harmonic transition-state theory on rev-vdW-DF2 gives the reaction Ru(EtCp)(dmpd)* → Ru(EtCp)* + dmpd* on Ru(0001) precovered with 0.6 dmpd per nm² (1.59 nm² cell, dmpd: 2,4-dimethylpentadienyl) (remark: this method missed its lab check on clean surfaces' barriers; the path may rise further; only an estimate, as no saddle converged; may be too fast, as any rise to the separated fragments isn't counted; further bonds break past the saddle) a log10 of the forward rate constant in s⁻¹ (200 °C) of 3.3, a log10 of the forward rate constant in s⁻¹ (300 °C) of 4.8 and a log10 of the forward rate constant in s⁻¹ (400 °C) of 5.8.